Simulation summary

Task: estimate the DD-PBE0 on HSE06 geometries result for a vanadium substitutional on Zr in monoclinic zirconium oxide (space group P21/c, #14) (charge +2, spin 1/2, about C1 symmetry, nucleus: Zr with 7 O at 2.03 to 2.23 Å, 2.22 Å from the atom with the most spin) (remark: hardly checked against measurements for such a metal; a lower, rearranged state exists; the isotropic part lacks core polarization).
Answer: ⁹¹Zr dipolar hyperfine term T (A∥ = a_iso + 2T) -0.46 MHz